Simulation summary

Within r2SCAN, TiNbC2 (R-3m) is found to have a density of 6.39 g/cm³, an energy above the lowest-energy combination of other phases of 0 meV/atom, a cohesion energy of 7.43 eV/atom and an electronic density of states at the Fermi level N(E<sub>F</sub>) of 0.30 per eV per atom. tetragonal Hf<sub>2</sub>Cd (No. 139) was studied in r²SCAN+rVV10, where its density equals 12.21 g/cm³, its energy above the lowest-energy combination of other phases equals -32 meV/atom, its cohesion energy equals 5.00 eV/atom and its electronic density of states at the Fermi level N(E<sub>F</sub>) equals 0.55 per eV per atom. Within r²SCAN+rVV10, hexagonal Th<sub>2</sub>HfTe<sub>3</sub>S<sub>3</sub> (No. 189) is found to have a density of 8.44 g/cm³ and a cohesion energy of 5.62 eV/atom. Within r2SCAN, cubic sodium tungsten bronze (NaWO<sub>3</sub>) is found to have a density of 7.27 g/cm³, an energy above the lowest-energy combination of other phases of 4 meV/atom, a cohesion energy of 5.80 eV/atom and an electronic density of states at the Fermi level N(E<sub>F</sub>) of 0.19 per eV per atom.